According to PBEsol, MnZn3SeTe3 [Amm2] (at 1 GPa) has a largest single-site spin moment (m_max) of 4.103 μ_B.

According to PBE, Y3Fe2Si3 [Cmcm] has a largest single-site spin moment (m_max) of 0.000 μ_B.

According to PBE, MnPd3Ge2 [Pnma] has a largest single-site spin moment (m_max) of 3.630 μ_B.

According to PBEsol, rhombohedral FeF3 (remark: not the ground state) has a largest single-site spin moment (m_max) of 4.175 μ_B. In the lab, FeF3 (R-3c) shows an ordered moment of 4.45 μB (rhombohedral, for Fe, neutron diffraction).